With DFT-r2SCAN, we obtain for the V_Nb–F complex in hexagonal NbB2 (P6/mmm, hexagonal) (remark: not checked against measurements; the real crystal is probably full of vacancies, unlike this ideal one) a common logarithm of the vacancy content per matrix atom that puts half of the F in F–vacancy complexes at 100 °C of -46.4, a common logarithm of the vacancy content per matrix atom that puts half of the F in F–vacancy complexes at 400 °C of -26.2 and a common logarithm of the vacancy content per matrix atom that puts half of the F in F–vacancy complexes at 800 °C of -16.8. With r²SCAN+rVV10 on rescaled r²SCAN geometries, we obtain for F trapped at a vacancy of Hf in HfB2 (P6/mmm) (remark: not checked against measurements) a common logarithm of the vacancy content per matrix atom that puts half of the F in F–vacancy complexes at 100 °C of -43.3, a common logarithm of the vacancy content per matrix atom that puts half of the F in F–vacancy complexes at 400 °C of -24.6 and a common logarithm of the vacancy content per matrix atom that puts half of the F in F–vacancy complexes at 800 °C of -16.0. Calculations on vacancy-trapped fluorine in cubic V (Im-3m, cubic) with DFT-r2SCAN (remark: not checked against measurements; run without spin, though r2SCAN would give the crystal moments) yield a common logarithm of the vacancy content per matrix atom that puts half of the F in F–vacancy complexes at 100 °C of -17.8, a common logarithm of the vacancy content per matrix atom that puts half of the F in F–vacancy complexes at 400 °C of -10.0 and a common logarithm of the vacancy content per matrix atom that puts half of the F in F–vacancy complexes at 800 °C of -6.4. With PBEsol on rescaled r²SCAN geometries, we obtain for vacancy-trapped fluorine in hexagonal Os (P63/mmc, hexagonal) (remark: not checked against measurements) a common logarithm of the vacancy content per matrix atom that puts half of the F in F–vacancy complexes at 100 °C of -76.1, a common logarithm of the vacancy content per matrix atom that puts half of the F in F–vacancy complexes at 400 °C of -42.5 and a common logarithm of the vacancy content per matrix atom that puts half of the F in F–vacancy complexes at 800 °C of -26.9. With PBEsol on rescaled r²SCAN geometries, we obtain for the V_Ni–F complex in cubic NiSi2 (Fm-3m, cubic) (remark: not checked against measurements) a common logarithm of the vacancy content per matrix atom that puts half of the F in F–vacancy complexes at 100 °C of -6.5, a common logarithm of the vacancy content per matrix atom that puts half of the F in F–vacancy complexes at 400 °C of -4.2 and a common logarithm of the vacancy content per matrix atom that puts half of the F in F–vacancy complexes at 800 °C of -3.2.